Calculated properties

layered hexagonal phase of AlN containing magnesium at 16.7% and hafnium at 16.7% of the cation sites, constrained to stay flat, pinned to the wurtzite polymorph's (0001) surface mesh, biaxial in-plane strain of +3%, cation disorder from a single Al₃₂Mg₈Hf₈N₄₈ SQS by HSE06 on r2SCAN+rVV10 geometries (remark: this method missed its lab check) → computed band-gap energy (counting any defect levels) 2.0 eV